- Pt₂NiCu₃ (I4₁/amd), (0 0 1) surface, 16.5 Å thin film: optPBE-vdW density of states within about 0.2 eV of the Fermi energy 1.013 states/eV per atom
- SrPtCuAs₂ (P4/nmm), (1 0 0) surface, 4.3 Å thin film: N12 (remark: doubtful) density of states within about 0.2 eV of the Fermi energy 0.386 states/eV per atom
- RhNiAl₂ (Fm3̄m): r²SCAN density of states within about 0.2 eV of the Fermi energy 0.587 states/eV per atom, average Fermi velocity 4.993 10⁵ m/s
- Ba₈Ca (I4/mmm), (0 0 1) surface, 9.4 Å thin film: PBEsol density of states within about 0.2 eV of the Fermi energy 1.781 states/eV per atom
- hexagonal close-packed Sn, (0001) surface, 10.6 Å thin film: HSE06 density of states within about 0.2 eV of the Fermi energy 0.580 states/eV per atom
- AuAg₃ (C2/m), (0 1 0) surface, 7.2 Å thin film: PBEsol density of states within about 0.2 eV of the Fermi energy 0.279 states/eV per atom
- Nb₂V₃Mo₂ (R3̄m), (0001) surface, 12.5 Å thin film: PBEsol density of states within about 0.2 eV of the Fermi energy 1.160 states/eV per atom
- Sc₂Cu₂In (P4/mbm), (1 0 0) surface, 10.7 Å thin film: LDA density of states within about 0.2 eV of the Fermi energy 0.959 states/eV per atom
- AgAl₆ (R3̄m): r²SCAN density of states within about 0.2 eV of the Fermi energy 0.332 states/eV per atom
- LaCoSb₂ (P4/nmm), (1 0 0) surface, 6.5 Å thin film: HISS (remark: doubtful) density of states within about 0.2 eV of the Fermi energy 0.225 states/eV per atom, spin polarization near E_F -0.92 %
- Ta₅Sn (Cmmm): HSE06 density of states within about 0.2 eV of the Fermi energy 0.445 states/eV per atom
- RuNi (P3m1), (112̄0) surface, 3.9 Å thin film: HSE06 density of states within about 0.2 eV of the Fermi energy 0.359 states/eV per atom, spin polarization near E_F 6.47 %, highest spin moment of any atom 2.179 μ_B